r2SCAN+rVV10 predicts that Zr(HPO₃)₂ (space group P3̄, no. 147) has a pressure derivative of the band gap of -11.0 meV/GPa, a calculated volume deformation potential of the band gap aV of 0.25 eV, a calculated hydrostatic deformation potential of the lowest direct gap (dE/d ln V) of 0.25 eV and a bulk modulus of 22.4 GPa.
r²SCAN gives Tl2ReF6 (space group P-3m1) a pressure derivative of the band gap of -8.3 meV/GPa, a calculated volume deformation potential of the band gap aV of 0.28 eV, a calculated hydrostatic deformation potential of the lowest direct gap (dE/d ln V) of 0.19 eV, a d ln M/d ln V of 0.00 and a bulk modulus of 33.5 GPa.
r2SCAN+U gives NiSnO₃ (space group R3c, no. 161) a pressure derivative of the band gap of 20.9 meV/GPa, a calculated volume deformation potential of the band gap aV of -4.05 eV, a calculated hydrostatic deformation potential of the lowest direct gap (dE/d ln V) of -4.28 eV, a d ln M/d ln V of 0.08 and a bulk modulus of 194 GPa.
r2SCAN+U gives MgNi₂O₄ (space group I4₁/a, no. 88) a pressure derivative of the band gap of 5.8 meV/GPa, a calculated volume deformation potential of the band gap aV of -1.02 eV, a calculated hydrostatic deformation potential of the lowest direct gap (dE/d ln V) of -1.43 eV, a d ln M/d ln V of 0.99 and a bulk modulus of 177 GPa.
r²SCAN gives YBiO₄ (space group I4₁/a, no. 88) a pressure derivative of the band gap of 14.6 meV/GPa, a calculated volume deformation potential of the band gap aV of -1.94 eV, a calculated hydrostatic deformation potential of the lowest direct gap (dE/d ln V) of -2.22 eV and a bulk modulus of 133 GPa.
r2SCAN+U predicts that CoSb₂O₄ (space group P4₂/m, no. 84) has a pressure derivative of the band gap of -88.7 meV/GPa, a calculated volume deformation potential of the band gap aV of 5.11 eV, a calculated hydrostatic deformation potential of the lowest direct gap (dE/d ln V) of 3.75 eV, a d ln M/d ln V of 0.01 and a bulk modulus of 57.6 GPa.
r2SCAN+U gives FePd₃O₆ (space group Cmmm, no. 65) a pressure derivative of the band gap of 0.9 meV/GPa, a calculated volume deformation potential of the band gap aV of -0.18 eV, a calculated hydrostatic deformation potential of the lowest direct gap (dE/d ln V) of -0.18 eV, a d ln M/d ln V of 0.05 and a bulk modulus of 201 GPa.
r2SCAN+rVV10 gives BaTeS₃ (space group Pnma, no. 62) a pressure derivative of the band gap of -25.1 meV/GPa, a calculated volume deformation potential of the band gap aV of 0.77 eV, a calculated hydrostatic deformation potential of the lowest direct gap (dE/d ln V) of 0.75 eV and a bulk modulus of 30.8 GPa.
r2SCAN+rVV10 gives Cu₂CdGeTe₃Se (space group Cm, no. 8) a pressure derivative of the band gap of 17.8 meV/GPa, a calculated volume deformation potential of the band gap aV of -1.02 eV, a calculated hydrostatic deformation potential of the lowest direct gap (dE/d ln V) of -2.61 eV and a bulk modulus of 57.0 GPa.
r²SCAN predicts that CoSi₃P₃ (space group P2₁, no. 4) has a pressure derivative of the band gap of 8.4 meV/GPa, a calculated volume deformation potential of the band gap aV of -1.07 eV, a calculated hydrostatic deformation potential of the lowest direct gap (dE/d ln V) of -0.12 eV and a bulk modulus of 127 GPa.
r²SCAN predicts that Mn₂GeSe₄ olivine has a pressure derivative of the band gap of -56.5 meV/GPa, a calculated volume deformation potential of the band gap aV of 2.84 eV, a calculated hydrostatic deformation potential of the lowest direct gap (dE/d ln V) of 2.54 eV, a d ln M/d ln V of 0.17 and a bulk modulus of 50.3 GPa.
r2SCAN+rVV10 gives PdC₁₀N₂H₁₀I₂ (space group C2/m, no. 12) a pressure derivative of the band gap of -250 meV/GPa, a calculated volume deformation potential of the band gap aV of 2.20 eV, a calculated hydrostatic deformation potential of the lowest direct gap (dE/d ln V) of 2.19 eV and a bulk modulus of 8.8 GPa.